tetragonal Zn2SSe (space group P-4m2) by PBEsol+D3 (remark: doubtful: it includes the strain energy of another functional's geometry) => energy relative to the Cm phase 0.540 meV/atom
NbSe2Cl2, sheet, +1% uniaxial strain in its plane, at right angles to a shortest lattice vector by DFT (PBEsol) => conduction-band effective mass 1.74 m₀